{"formula": "orthorhombic BaMgSe2", "sg": "Cmcm", "xc": "SOGGA", "remark": "without LO-TO splitting", "highest optical phonon frequency at Γ [cm⁻¹]": 319}